{"compound": "TaNb7N8", "space_group": "Pmm2, orthorhombic", "system": "+4.5% [010] uniaxial strain", "method": "PBEsol", "D(E) averaged from about 0.4 eV below to about 0.4 eV above E_F [states/eV per atom]": 0.187, "strain energy per atom [meV atom⁻¹]": 35.67, "uniaxial tensile stress (negative in compression) [GPa]": 24.62}
{"compound": "InGaAl2O6", "space_group": "Cm, monoclinic", "method": "MACE-MPA-0 (machine-learned potential)", "mean atomic volume [A^3/atom]": 11.1}
{"compound": "HgZnSeTe", "space_group": "R3m, rhombohedral", "method": "Stillinger-Weber (force field)", "C44 [GPa]": 20.18, "ν_H": 0.329, "polycrystalline longitudinal sound velocity [km s⁻¹]": 3.414, "polycrystalline transverse sound velocity [km s⁻¹]": 1.725, "Debye temperature Θ_D from the average sound velocity [K]": 189.2}
{"compound": "Ga3AlN4", "space_group": "Cm, monoclinic", "method": "PW91", "remark": "doubtful: it includes the strain energy of another functional's geometry", "energy relative to the Pm ordering with 38% unlike pairs [meV atom⁻¹]": 0.652}
{"compound": "Ga2NAs", "space_group": "Pm", "method": "PBEsol", "mean atomic volume [A^3/atom]": 16.5}
{"compound": "NbCl5", "space_group": "I4/m, tetragonal", "method": "PBE+D3(BJ)", "E_form [eV/atom]": -1.28, "measured": "NbCl5 (monoclinic, C2/m): formation enthalpy -797 kJ/mol (298 K)"}
{"compound": "MnFe2Ni3", "space_group": "P2/m, monoclinic", "system": "+1% isotropic strain within the (001) plane", "method": "PBE", "D(E) averaged from about 0.2 eV below to about 0.2 eV above E_F [states/eV per atom]": 0.707, "spin polarization ratio near the Fermi energy [%]": -35.94, "maximum site-projected spin moment [μ_B]": 3.302, "strain energy per atom [meV atom⁻¹]": 2.404, "average in-plane stress (tensile positive) [GPa]": 3.360}
{"compound": "SrTi2GeO6", "space_group": "P4/mmm, tetragonal", "method": "PBEsol", "remark": "doubtful", "hole effective mass (harmonic mean over directions) [m₀]": 1.272}